Within r2SCAN, Pb4CdSeS2Te2 (C2/m) is found to have a hole effective mass (harmonic mean over directions) of 0.273 m₀ and an excess enthalpy over a mechanical mixture of R-3m Pb4CdSe3Te2 and R-3m Pb4CdS3Te2 of 0.336 meV per atom.
Within LDA, Zr2N2O (I4/mmm, #139) (remark: doubtful) is found to have a hole effective mass (harmonic mean over directions) of 0.742 m₀.
Within mBEEF, MgIn2SeSTe2 (P1, #1) (remark: doubtful) is found to have a hole effective mass (harmonic mean over directions) of 0.368 m₀.
Within rev-vdW-DF2, a sheet of Hf5SSe9 (Cm) (2 layers) is found to have a hole effective mass (harmonic mean over directions) of 0.184 m₀.
Within mBEEF, Zn4In2AsPN8 (Pm, #6) (remark: doubtful) is found to have a hole effective mass (harmonic mean over directions) of 1.038 m₀.
Be6NiO8 (Fm-3m, #225) was studied in PBEsol, where its hole effective mass (harmonic mean over directions) equals 1.201 m₀, its G_Hill equals 136.1 GPa, its E_VRH equals 338.2 GPa, its stiffness matrix element C11 equals 307.1 GPa, its stiffness matrix element C12 equals 174.7 GPa and its stiffness matrix element C44 equals 219.6 GPa.
BaSrAgSbO6 (I-4) was studied in PBEsol+D3(BJ) (remark: doubtful), where its hole effective mass (harmonic mean over directions) equals 1.738 m₀.
Within LDA, SrGeN2 (P21/c) (remark: doubtful) is found to have a hole effective mass (harmonic mean over directions) of 1.907 m₀.
Na2PtI6 (R-3, #148) was studied in HLE17, where its hole effective mass (harmonic mean over directions) equals 0.753 m₀.
RbBeI3 (C2/m, #12) was studied in MS1 (remark: doubtful), where its hole effective mass (harmonic mean over directions) equals 1.801 m₀.
Within PBEsol, Ga2Se2S3 (Cm, #8) (remark: doubtful) is found to have a hole effective mass (harmonic mean over directions) of 0.948 m₀.
Within LDA, a free-standing 2D crystal of ZrS2 (R-3m, #166) (2L) is found to have a hole effective mass (harmonic mean over directions) of 0.236 m₀.
KNaPH (P3m1, #156) was studied in LDA, where its hole effective mass (harmonic mean over directions) equals 0.981 m₀.
Within PBEsol, Pb5SSe2Te2 (C2/m) (remark: doubtful: it relaxed to a cell whose proportions differ from the given one's by over 8%) is found to have a hole effective mass (harmonic mean over directions) of 0.113 m₀, a G_Hill of 29.00 GPa, an E_VRH of 73.12 GPa, a stiffness matrix element C11 of 88.09 GPa and a stiffness matrix element C12 of 25.82 GPa.
RbYIn2I6 (R3, #146) was studied in r2SCAN, where its hole effective mass (harmonic mean over directions) equals 0.795 m₀, its G_Hill equals 1.81 GPa, its E_VRH equals 5.14 GPa, its stiffness matrix element C11 equals 14.63 GPa, its stiffness matrix element C12 equals 12.68 GPa and its stiffness matrix element C13 equals 9.31 GPa.
LaCrF6 (Fm-3m, #225) was studied in r2SCAN (remark: doubtful), where its hole effective mass (harmonic mean over directions) equals 8.626 m₀.
Within r2SCAN, Pb2CdS3 (Cmcm, #63) is found to have a hole effective mass (harmonic mean over directions) of 0.418 m₀.
Within r2SCAN+D3(BJ), a free-standing 2D crystal of InGa3Se3S (Pm, #6) (1 layer thick) (remark: doubtful) is found to have a hole effective mass (harmonic mean over directions) of 6.146 m₀.
Within PBEsol, Zn3CdSSe2Te (Ima2, #46) is found to have a hole effective mass (harmonic mean over directions) of 0.196 m₀ and an excess enthalpy over a mechanical mixture of Amm2 Cd4SSe2Te and Amm2 Zn4SSe2Te of 12.45 meV per atom.
Within r2SCAN+rVV10, Hf3TiS3Se5 (Pm, #6) is found to have a hole effective mass (harmonic mean over directions) of 0.263 m₀.
Ta2RuNiSi2 (R3m, #160) was studied in r2SCAN, where its hole effective mass (harmonic mean over directions) equals 0.669 m₀.
Within HSE12, Cu2Al2Se2TeS (P1, #1) is found to have a hole effective mass (harmonic mean over directions) of 0.427 m₀.
Within MS-PBEl, Sn2Ge2RuP4 (P1, #1) is found to have a hole effective mass (harmonic mean over directions) of 1.315 m₀.
TlMnSbI6 (P312) was studied in PBEsol, where its hole effective mass (harmonic mean over directions) equals 0.824 m₀, its G_Hill equals 5.81 GPa, its E_VRH equals 15.51 GPa, its stiffness matrix element C11 equals 29.83 GPa, its stiffness matrix element C12 equals 16.39 GPa and its stiffness matrix element C13 equals 11.65 GPa.